Simulation summary

Rh2Se9Cl6 [I41/a] was studied in HSE06, where its calculated electronic band gap equals 2.53 eV.

CsAsSe$_2$ [P2$_1$/c, #14] was studied in r²SCAN+rVV10, where its shear modulus of elasticity equals 8 GPa and its Young modulus equals 22 GPa.

Within r²SCAN, ZrNiGe$_2$ [P4/nmm, #129] is found to have a ΔH$_f$ of -0.59 eV atom⁻¹.

2H-niobium ditelluride [P6$_3$/mmc, #194] was studied in r²SCAN+rVV10, where its energy barrier for interlayer sliding equals 2.01 meV/Å² and its interlayer sliding barrier (at the harder gap if there are two) equals 2.01 meV/Å².